Computed values

transition-state theory on optB88-vdW//r2SCAN+rVV10 run on amorphous SiO2 with 4.1 OH per nm², tricarbonyl(trimethylenemethane)ruthenium adsorbed on a full inhibitor layer of butylphosphonic acid (bound by BuPO3H2 + OH* → PC4H10O3* + H2O; 3.4 per nm²), 1.45 nm² cell (remark: not checked against measurements; one patch of a glass that a learned potential made; the slab has a lower form; with estimated vibrations) finished: Arrhenius activation energy of molecular desorption (250 °C) = 0.75 eV, log10 of the rate constant of molecular desorption in s⁻¹ (150 °C) = 8.6, log10 of the rate constant of molecular desorption in s⁻¹ (250 °C) = 10.3, log10 of the rate constant of molecular desorption in s⁻¹ (350 °C) = 11.5